Computed values

formula & symmetry & system & theory & remark & result \\
\hline
WV$_{2}$MoO$_{10}$ & - & nanosheet & HSEsol & - & magnetic moment per atom 0.14 μ_B/atom \\
Sr$_{2}$HfSnO$_{6}$ & I4/m, No. 87 & - & PBE & doubtful & hole effective mass m$_{h}$* harmonically averaged over directions 2.211 mₑ \\
barium oxide (BaO) & P4/nmm, No. 129 & - & r2SCAN+rVV10 & - & lowest q = 0 optical phonon frequency ν$_{opt}$ (minus sign if imaginary) 113.9 cm-1 \\
AgCuCoSn & F$\bar{4}$3m, No. 216 & - & PBEsol & - & average volume per atom 14.7 Å³ per atom \\
BaSrPd$_{4}$P$_{4}$ & C2/m, No. 12 & - & r2SCAN & - & average DOS within approximately ±0.2 eV of the Fermi level 0.388 states/eV per atom \\
CoGe & Pm-3m & on the lattice of RuGe & LDA & - & magnetic moment per atom 0.36 μ_B/atom \\
Na$_{6}$S$_{5}$O & P31m, No. 157 & (0001) biaxial strain, ε = -1.5% & PBEsol & doubtful & total (electronic + ionic) dielectric constant 8.0 \\
Cd$_{3}$Mg$_{2}$Se$_{4}$Te & Cm, No. 8 & - & PBE & - & m$_{e}$* 0.12 mₑ \\